Crystal & Symmetry & Method & Result \\
\hline
KMnSb & P4/nmm, #129 & r2SCAN+rVV10 & Mn-site μ_spin magnitude (incl. SOC) 4.24 μ_B \\
CoRuW & Ima2, #46 & DFT-r2SCAN & Co-site μ_spin magnitude (incl. SOC) 0.46 μ_B; Ru-site μ_spin magnitude (incl. SOC) 0.15 μ_B; total m_s (with SOC) 0.52 μB per formula unit \\
Hf3Ru4V & P4/mmm, #123 & DFT-r2SCAN & V-site μ_spin magnitude (incl. SOC) 1.07 μ_B \\
Cu2F8TlZr & C2/m, #12 & DFT-r2SCAN & Cu-site μ_spin magnitude (incl. SOC) 0.42 μ_B; total m_s (with SOC) 0.99 μB per formula unit \\
HfSnTi & P6_3/mmc, #194 & DFT-r2SCAN & Ti-site μ_spin magnitude (incl. SOC) 0.34 μ_B \\
MnPt2Te6 & C2/m, #12 & r2SCAN+rVV10 & Mn-site μ_spin magnitude (incl. SOC) 3.72 μ_B; total m_s (with SOC) 3.44 μB per formula unit \\
Mn7Ta6 & R-3m, #166 & DFT-r2SCAN & Mn-site μ_spin magnitude (incl. SOC) 2.61 μ_B \\
CoO8S2Sn & P-1, #2 & r2SCAN+U & Co-site μ_spin magnitude (incl. SOC) 2.62 μ_B \\
Gd2H2Sn & I4/mmm, #139 & DFT-r2SCAN & Gd-site μ_spin magnitude (incl. SOC) 6.90 μ_B \\
Ag2Cl8KNp & P-1, #2 & r2SCAN+rVV10 & Ag-site μ_spin magnitude (incl. SOC) 0.18 μ_B; Np-site μ_spin magnitude (incl. SOC) 2.68 μ_B; total m_s (with SOC) 1.88 μB per formula unit \\
FeS17Th8 & C2/m, #12 & DFT-r2SCAN & Fe-site μ_spin magnitude (incl. SOC) 3.40 μ_B \\
MnCmOTe2 & C2/m, #12 & DFT-r2SCAN & Mn-site μ_spin magnitude (incl. SOC) 3.94 μ_B; magnitude of the Cm spin magnetic moment with spin-orbit coupling 6.15 μ_B; total m_s (with SOC) 4.14 μB per formula unit \\